gaseous tetraethoxozirconium (Zr(OEt)4), Zr atom (bonded to 4 O), molecule in isolation by PBEsol ΔSCF on r2SCAN+rVV10 geometries (remark: its lab check passed, but lacked some of these elements; its calibration, in a metal, may not carry over; less sure for a transition metal in a compound) -> core-level Zr 3d5/2 binding energy (from the vacuum level, calibrated to one measured line) 186.39 eV
bare (100) face of ZrN, surface Zr atom (bonded to 5 N; 0.1 Å below the surface's top heavy atom; one of 13 alike) by r2SCAN ΔSCF on r2SCAN+rVV10 geometries (remark: its lab check passed, but had no case like this; its calibration, in a metal, may not carry over) -> core-level Zr 3d5/2 binding energy (from the Fermi level, calibrated to one measured line) 179.89 eV
bare, unpassivated (-111) surface of the monoclinic polymorph of ZrO2, surface Zr atom (bonded to 6 O, and to F of the adsorbate; 1.6 Å below the adsorbate-free surface's top heavy atom; one of 3 alike) beside reacted NF3 (split into NO (with O from the slab, with no bond to the surface) and 3 × F (on Zr)), at a coverage of 0.75/nm² by r2SCAN ΔSCF on r2SCAN+rVV10 geometries (remark: its lab check passed, but had no case like this; its calibration, in a metal, may not carry over; other products may be lower; less sure for a transition metal in a compound) -> core-level Zr 3d5/2 binding energy (from the vacuum level of the adsorbate-free surface, calibrated to one measured line) 186.95 eV
gaseous tetramethoxozirconium (Zr(OMe)4), Zr atom (bonded to 4 O), isolated molecule by HSE06 ΔSCF on r2SCAN+rVV10 geometries (remark: its lab check passed, but lacked some of these elements; its calibration, in a metal, may not carry over; less sure for a transition metal in a compound) -> core-level Zr 3d5/2 binding energy (from the vacuum level, calibrated to one measured line) 186.98 eV
Mo(110)-(2×1) with 0.5 ML of O in threefold hollow sites, Zr atom (bonded to 3 N and 5 C, and to 2 O of the surface) of intact adsorbed ZrCp(NMe2)3, at a coverage of 0.89/nm² by PBEsol ΔSCF on r2SCAN+rVV10 geometries (remark: its lab check passed, but had no case like this; its calibration, in a metal, may not carry over; at best metastable, as a reacted form is lower; less sure for a transition metal in a compound) -> core-level Zr 3d5/2 binding energy (from the Fermi level, calibrated to one measured line) 180.75 eV
bare Ir(111), Zr atom (bonded to 4 N, and to 2 Ir of the surface) of intact adsorbed Zr(NMe2)4, coverage 0.98 per nm² by PBEsol ΔSCF on r2SCAN+rVV10 geometries (remark: its lab check passed, but had no case like this; its calibration, in a metal, may not carry over; less sure for a transition metal in a compound) -> core-level Zr 3d5/2 binding energy (from the Fermi level, calibrated to one measured line) 179.82 eV
amorphous SiO2 with 4.1 OH per nm², Zr atom (in Cl2Zr; bonded to 2 Cl, and to 2 O of the surface) of the adsorbed product of the step O-H* + O-ZrCl3* → (O)2ZrCl2* + HCl (earlier: ZrCl4 binds at O-H and loses Cl as HCl), coverage 0.69 per nm² by r2SCAN ΔSCF on r2SCAN+rVV10 geometries (remark: its lab check passed, but had no case like this; one small patch, and a learned potential made the glass; the surface is metastable, as it has a lower form; its calibration, in a metal, may not carry over; the product may have lower forms; less sure for a transition metal in a compound) -> core-level Zr 3d5/2 binding energy (from the vacuum level of the adsorbate-free surface, calibrated to one measured line) 188.57 eV
Si(100)-(2×1), with one OH and one H on each dimer, and every OH on the same side of the row, Zr atom (bonded to 4 Cl, and to 2 O of the surface) of intact adsorbed ZrCl4, coverage 0.85 per nm² by HSE06 ΔSCF on r2SCAN+rVV10 geometries (remark: its lab check passed, but had no case like this; its calibration, in a metal, may not carry over; less sure, as electrons probably drifted into a level that the hole pulls down; less sure for a transition metal in a compound) -> core-level Zr 3d5/2 binding energy (from the vacuum level of the adsorbate-free surface, calibrated to one measured line) 186.72 eV